Simulation summary

tungsten diarsenide [C2/m], gallium on the tungsten site, 1 out of 12
functional: DFT-PBEsol
density of states within about 0.4 eV of the Fermi level: 0.413 states/eV per atom

AlCu2Ti [Fm-3m], tantalum on the titanium site, 1 out of 8
functional: r2SCAN+rVV10
density of states within about 0.4 eV of the Fermi level: 0.415 states/eV per atom